First-principles data

OFR2 gives Pd$_{5}$SnTe$_{2}$ in I4/mmm (-1% (001) biaxial strain) a DOS near E$_{F}$ (about ±0.2 eV) of 0.331 states/eV per atom.
rSCAN gives ZrNbCoSi$_{2}$ in I-4m2 a DOS near E$_{F}$ (about ±0.2 eV) of 0.540 states/eV per atom, a spin polarisation in the vicinity of the Fermi level of 3.43 % and a maximum local spin moment of 1.538 Bohr magnetons.
rev-vdW-DF2 gives ScSe3 in Cmcm (+1.2% uniaxial strain along [010]) a DOS near E$_{F}$ (about ±0.2 eV) of 0.204 states/eV per atom, a total energy per atom referenced to zero strain of 0.403 meV/atom and a longitudinal stress in uniaxial tension (+) or compression (−) of 0.719 GPa.
r²SCAN+SOC gives Zr2Te in P63/mmc (on the lattice of Ti2Te) a DOS near E$_{F}$ (about ±0.2 eV) of 0.341 states/eV per atom.
LDA predicts that Hf2TiSe3Te3 in P3m1 (remark: doubtful: the average over energy may be far from the value at the Fermi level itself, and can even change the other way) has a DOS near E$_{F}$ (about ±0.2 eV) of 0.280 states/eV per atom.
LAK gives VW$_{2}$Si$_{6}$ in Immm (at a pressure of 12 GPa) a DOS near E$_{F}$ (about ±0.2 eV) of 0.263 states/eV per atom.
r2SCAN predicts that Cr$_{4}$Al$_{3}$ in I4/mmm (-1.6% (001) biaxial strain) (remark: doubtful) has a DOS near E$_{F}$ (about ±0.2 eV) of 0.204 states/eV per atom, a spin polarisation in the vicinity of the Fermi level of 70.76 %, a maximum local spin moment of 2.498 Bohr magnetons, a total energy per atom referenced to zero strain of 6.012 meV/atom and a mean biaxial stress (tension positive) of -4.618 GPa.
PBEsol+D3(BJ) predicts that Au$_{6}$CdPb in Pmm2 has a DOS near E$_{F}$ (about ±0.2 eV) of 0.353 states/eV per atom.
vdW-DF-cx predicts that Sn2Zn3S3Se2 in R3m has a DOS near E$_{F}$ (about ±0.2 eV) of 0.143 states/eV per atom.
PBEsol gives Ba2Cu2AsSbF2 in P4mm (-2.4% biaxial strain in the (001) plane) a DOS near E$_{F}$ (about ±0.2 eV) of 0.396 states/eV per atom and a mean biaxial stress (tension positive) of -1.814 GPa.
OFR2 gives MnSi$_{2}$ in Fm-3m a DOS near E$_{F}$ (about ±0.2 eV) of 0.506 states/eV per atom, a mean carrier speed at the Fermi energy of 5.584 10⁵ m/s, a spin polarisation in the vicinity of the Fermi level of -25.27 % and a maximum local spin moment of 1.828 Bohr magnetons.
GW (G0W0@PBE) predicts that InS$_{2}$ in P-3m1 has a DOS near E$_{F}$ (about ±0.2 eV) of 0.620 states/eV per atom and a mean carrier speed at the Fermi energy of 5.517 10⁵ m/s.
AM05 predicts that CaCoGe in C2/m (at a pressure of 6 GPa) has a DOS near E$_{F}$ (about ±0.2 eV) of 0.665 states/eV per atom and an enthalpy relative to the P4/nmm phase of 128.6 meV/atom.
PBEsol gives hexagonal PdTe (+1.5% shear deformation between [1-100] and [0001]) a DOS near E$_{F}$ (about ±0.2 eV) of 0.475 states/eV per atom, a mean carrier speed at the Fermi energy of 5.996 10⁵ m/s, a total energy per atom referenced to zero strain of 0.218 meV/atom and a σ$_{shear}$ of 0.295 GPa.
BEEF-vdW predicts that Zn3CdBi in P21/m has a DOS near E$_{F}$ (about ±0.2 eV) of 0.379 states/eV per atom.
MS-B86bl gives PbSe in Pm-3m (at 6 GPa) a DOS near E$_{F}$ (about ±0.2 eV) of 0.430 states/eV per atom and a mean carrier speed at the Fermi energy of 6.066 10⁵ m/s.
r²SCAN+SOC gives VCrPt$_{6}$ in P4/mmm (-1.5% (001) biaxial strain) a DOS near E$_{F}$ (about ±0.2 eV) of 0.915 states/eV per atom, a maximum local spin moment of 3.358 Bohr magnetons and a max. abs. orbital moment on a single atom of 0.092 Bohr magnetons.
r2SCAN gives Sr$_{4}$Tl$_{2}$Ge$_{2}$BiAs in Pm a DOS near E$_{F}$ (about ±0.2 eV) of 0.123 states/eV per atom.
AM05 gives BaSrScTiO$_{6}$ in F-43m a DOS near E$_{F}$ (about ±0.2 eV) of 0.591 states/eV per atom.
r2SCAN predicts that AsO$_{2}$ in I4$_{1}$/amd has a DOS near E$_{F}$ (about ±0.2 eV) of 0.290 states/eV per atom.
HSE06 gives SrIr$_{2}$P$_{2}$ in I4/mmm (-3% [110] uniaxial strain) a DOS near E$_{F}$ (about ±0.2 eV) of 0.332 states/eV per atom, a total energy per atom referenced to zero strain of 18.12 meV/atom and a longitudinal stress in uniaxial tension (+) or compression (−) of -10.76 GPa.
vdW-DF3-opt2 predicts that Hg$_{3}$WN$_{4}$ in I-42m (+2% [001] uniaxial strain) has a DOS near E$_{F}$ (about ±0.2 eV) of 0.174 states/eV per atom.
LDA predicts that V$_{5}$Se$_{4}$ in I4/m (fixed Ta$_{5}$Se$_{4}$ cell) has a DOS near E$_{F}$ (about ±0.2 eV) of 0.957 states/eV per atom.
PBEsol gives Ni$_{5}$GaP in P4/mmm (fixed Pd$_{5}$GaP cell) a DOS near E$_{F}$ (about ±0.2 eV) of 0.357 states/eV per atom, a Voigt–Reuss–Hill shear modulus of 35.95 GPa, a Young's modulus E in the Hill approximation of 82.22 GPa, an elastic tensor component C$_{11}$ of 89.08 GPa, an elastic tensor component C$_{12}$ of 30.64 GPa and an elastic tensor component C$_{13}$ of 7.93 GPa.
r2SCAN predicts that WMnFeZn in F-43m has a DOS near E$_{F}$ (about ±0.2 eV) of 0.407 states/eV per atom, a mean carrier speed at the Fermi energy of 2.830 10⁵ m/s, a spin polarisation in the vicinity of the Fermi level of -6.07 % and a maximum local spin moment of 3.340 Bohr magnetons.
r2SCAN gives Fe$_{3}$Co$_{2}$Al$_{3}$ in R3m (at a pressure of 6 GPa) (remark: doubtful) a DOS near E$_{F}$ (about ±0.2 eV) of 0.546 states/eV per atom, a spin polarisation in the vicinity of the Fermi level of -11.11 % and a maximum local spin moment of 2.702 Bohr magnetons.
r2SCAN predicts that Ni$_{2}$Si in P6$_{3}$/mmc (fixed Pd$_{2}$Si cell) has a DOS near E$_{F}$ (about ±0.2 eV) of 0.714 states/eV per atom, a spin polarisation in the vicinity of the Fermi level of -10.71 % and a maximum local spin moment of 0.113 Bohr magnetons.
r2SCAN predicts that CoGe2 in C2/m (+3% biaxial strain in the (001) plane, other dimensions held) has a DOS near E$_{F}$ (about ±0.2 eV) of 0.525 states/eV per atom, a total energy per atom referenced to zero strain of 24.00 meV/atom and a mean biaxial stress (tension positive) of 8.227 GPa.
PBEsol predicts that ordered Zn$_{0.5}$Cd$_{0.5}$Sb$_{4}$ in P-1 (remark: doubtful) has a DOS near E$_{F}$ (about ±0.2 eV) of 0.277 states/eV per atom.
LDA predicts that LiMg$_{2}$La in Fm-3m has a DOS near E$_{F}$ (about ±0.2 eV) of 0.628 states/eV per atom and a mean carrier speed at the Fermi energy of 3.324 10⁵ m/s.
LDA predicts that La4Te3 in R-3m has a DOS near E$_{F}$ (about ±0.2 eV) of 1.111 states/eV per atom.
r2SCAN predicts that AlNb$_{2}$Mo in P4/mmm has a DOS near E$_{F}$ (about ±0.2 eV) of 0.690 states/eV per atom, a mean carrier speed at the Fermi energy of 3.496 10⁵ m/s, a Voigt–Reuss–Hill shear modulus of 72.81 GPa, a Young's modulus E in the Hill approximation of 192.8 GPa, a relative total energy (Immm phase taken as zero) of -27.20 meV/atom and a VRH Poisson's ratio of 0.324.